First-principles data

trigonal Si₃N₄(101̄0)/bcc Ta(110) was studied in r2SCAN+rVV10 (remark: this method missed its lab check), where its static permittivity of the film along the normal equals 7.84.
Within r2SCAN+rVV10, monoclinic Y₂SiO₅(111̄)/bcc Mo(110) (remark: this method missed its lab check) is found to have a static permittivity of the film along the normal of 11.3.
Within r2SCAN+rVV10, cubic ZrO₂(111) (distorted by relaxation)/fcc Pt(111), which rearranged (remark: it rests on a soft mode; this method missed its lab check) is found to have a static permittivity of the film along the normal of 44.8.
Within r2SCAN+rVV10, cubic LaAlO₃(110) (distorted by relaxation)/cubic RuAl(110) (remark: this method missed its lab check) is found to have a static permittivity of the film along the normal of 27.0.
Fm-3m CaF2(110) on Fm-3m Pt(110) was studied in r2SCAN+rVV10 (remark: this method missed its lab check), where its static permittivity of the film along the normal equals 6.92.
Within r2SCAN+rVV10, Fd-3m ZnGa2O4(100) on Fm-3m Pd(100) (remark: this method missed its lab check) is found to have a static permittivity of the film along the normal of 10.5.
orthorhombic YAlO₃(001)/rutile RuO₂(100) was studied in r2SCAN+rVV10 (remark: this method missed its lab check), where its static permittivity of the film along the normal equals 17.2.
Within r2SCAN+rVV10, monoclinic HfZrO₄(001)/bcc Ta(100) (remark: this method missed its lab check) is found to have a static permittivity of the film along the normal of 19.8.
Within r2SCAN+rVV10, cubic MgAl₂O₄(100)/fcc Al(100) (remark: this method missed its lab check) is found to have a static permittivity of the film along the normal of 7.96.
Within r2SCAN+rVV10, zircon-type HfSiO₄(101)/cubic Ir(100) (remark: this method missed its lab check) is found to have a static permittivity of the film along the normal of 11.5.
cubic C(100)/tetragonal TiAl(110), which rearranged was studied in r2SCAN+rVV10 (remark: this method missed its lab check), where its static permittivity of the film along the normal equals 5.81.
Within r2SCAN+rVV10, rock-salt MgO(100)/graphene (remark: this method missed its lab check) is found to have a static permittivity of the film along the normal of 9.84.